DFT results

Q: What does GGA-PBE give for the point defect Sn<sub>Si</sub><sup>0</sup> (site 2 of 5) in SnSi<sub>5</sub> (space group P2/m, no. 10) (24-atom simulation cell, Sn-rich chemical potentials)?
A: The energy of formation is 0.4 eV.

Task: estimate the MACE-MPA-0 (machine-learned potential) result for the (010) surface of Cd2Hg3Se2Te3 (space group Cm) (4.6 Å film).
Answer: surface energy per unit area 0.1 J m⁻²

Task: estimate the DFT-LDA result for ordered Rb<sub>0.5</sub>K<sub>0.5</sub>Sr<sub>3</sub> (space group P-6m2, no. 187).
Answer: mean atomic volume 49 A^3/atom

Q: What does HSE06@PBE give for the (100) surface of HfSiO4 (space group Pmn21) (7.5 Å film)?
A: The CBM depth below vacuum is 2.3 eV.

Q: What does GGA-PBEsol give for BaSrTi<sub>2</sub>O<sub>6</sub> (space group P4/mmm, no. 123)?
A: The computed electronic band gap is 1.8 eV.
Experimentally, Ba0.5Sr0.5TiO3 (alloy, Pm-3m) has an optical gap of 3.2 eV (film, spin-coated at 8000 rpm on Si(100), annealed 850 C, reflectance Tauc plot).

Task: estimate the PBE+D3(BJ) result for ordered HfSe<sub>0.25</sub>S<sub>1.75</sub> (space group P3m1, no. 156) (remark: doubtful).
Answer: mean clamped-ion dielectric constant 9.486

Task: estimate the r²SCAN result for the point defect Te<sub>i</sub><sup>0</sup> in moncheite (PtTe<sub>2</sub>) (27 atoms per supercell).
Answer: electronic density of states near the Fermi level (within about 0.4 eV) 0.417 states/eV per atom

Q: What does GGA-PBE give for Mg substituting for In (next to 4 Ag, 2 Cu and 6 In) in Ag3Cu3In2 (space group Pmm2) (25% Mg)?
A: The electronic density of states near the Fermi level (within about 0.4 eV) is 0.276 states/eV per atom.